First-principles data

Q: What does r2SCAN+rVV10 give for the point defect Mg$_\text{Cr}$ in AsCrO$_4$ [Pnma] (1 out of 8)?
A: The net spin magnetization integrated over the cell is 20 μ_B and the largest single-site spin moment (m$_{max}$) is 2.511 μ_B.

Task: estimate the DFT (r2SCAN) result for CN$_4$Ti$_8$ [R$\bar{3}$m].
Answer: a 5.982 Å and length of lattice vector c 14.67 Å

Q: What does DFT (PBEsol) give for ordered Mg$_{0.5}$Zn$_{0.5}$Na$_2$SiSe$_4$ [Amm2]?
A: The formation energy per atom is -0.78 eV atom⁻¹.

Q: What does rVV10 give for HfN$_5$Ti$_3$V [Cm]?
A: The DOS within ~0.4 eV of E$_F$ is 0.427 states/eV per atom.

Task: estimate the hybrid DFT (HSE06) result for a (100)-oriented surface of BaCoCuF$_6$ [C2] (11.2 Å slab).
Answer: magnetic moment per atom 0.44 μB/atom

Task: estimate the PET-MAD-S 1.6 (machine-learned potential) result for MgRuGa [I4mm].
Answer: volume 15.3 Å^3/atom

Task: estimate the hybrid DFT (HSE06) result for a (001)-oriented surface of InLa$_2$ [Pnma] (4.9 Å slab) (remark: doubtful: it includes the strain energy of another functional's geometry).
Answer: surface energy σ 0.92 J/m²

Q: What does HSEsol give for the (10-10) surface of BaIrO3 [P63mc] (9.9 Å film)?
A: The WF is 3.51 eV.